{"compound": "surface-bound CH₃ on the mixed Si/Ti-terminated (0001) plane of Ti₅Si₃", "system": "1.44 nm² cell", "method": "rev-vdW-DF2", "remark": "not checked against measurements; the program warned about an electronic state", "average adsorption energy per adsorbate at a coverage of 0.7 nm⁻² (negative if bound) [eV]": -3.22, "average adsorption energy per adsorbate at a coverage of 5.6 nm⁻² (negative if bound) [eV]": -2.28, "average adsorption energy per adsorbate at a coverage of 6.9 nm⁻² (negative if bound) [eV]": -2.16, "average adsorption energy per adsorbate at a coverage of 8.3 nm⁻² (negative if bound) [eV]": -2.05}